When the gas-phase dissociative ionization e⁻ + Bi(NMe2)3 → Bi(NMe2)2⁺ + NMe2 + 2 e⁻ is calculated with ωB97M-V//ωB97X-D3(BJ) (remark: not checked against measurements), the thermochemical threshold energy at 0 K is 8.14 eV.
When a single platinum adatom on a bare AlN(101̄0) surface is calculated with HSE06//r2SCAN+rVV10 (remark: the same calculation in r2SCAN+rVV10 missed its lab check on barriers), the hopping diffusion barrier in the easiest direction is 0.732 eV and the hopping diffusion barrier in the second easiest direction is 1.748 eV.